First-principles data

SCAN+rVV10 predicts that Ag2YAsO4 (P2/m, No. 10) (using the Na2YAsO4 cell parameters) has a density of states within about 0.2 eV of the Fermi level of 0.030 states/eV per atom.
GGA-PBEsol gives CuInSn2O6 (R3) (remark: doubtful: the average over energy may be far from the value at the Fermi level itself, and can even change the other way) a density of states within about 0.2 eV of the Fermi level of 0.706 states/eV per atom.
HISS+SOC gives HfVSb (I4/mmm, No. 139) a density of states within about 0.2 eV of the Fermi level of 0.164 states/eV per atom.
GGA-PBEsol predicts that ZrAl3-type Pd3In (+1.5% [001] uniaxial strain, lateral dimensions fixed) (remark: doubtful: the average over energy may be far from the value at the Fermi level itself, and can even change the other way) has a density of states within about 0.2 eV of the Fermi level of 0.500 states/eV per atom.
mBEEF gives HfPdNi2Si4 (Pm, No. 6) (uniaxial strain ε = -2.4% along [001]) a density of states within about 0.2 eV of the Fermi level of 0.377 states/eV per atom.
r²SCAN predicts that PdIn5 (P4/mmm, No. 123) (uniaxial strain ε = -0.75% along [110]) has a density of states within about 0.2 eV of the Fermi level of 0.362 states/eV per atom, an energy relative to the unstrained cell of 0.191 meV/atom and a uniaxial stress, positive in tension of -0.360 GPa.
rev-vdW-DF2 gives WAl5 (R32) a density of states within about 0.2 eV of the Fermi level of 0.258 states/eV per atom.
GGA-PBEsol predicts that orthorhombic IrSi (+4.5% [010] uniaxial strain, lateral dimensions fixed) has a density of states within about 0.2 eV of the Fermi level of 0.515 states/eV per atom, an energy relative to the unstrained cell of 18.58 meV/atom and a uniaxial stress, positive in tension of 8.704 GPa.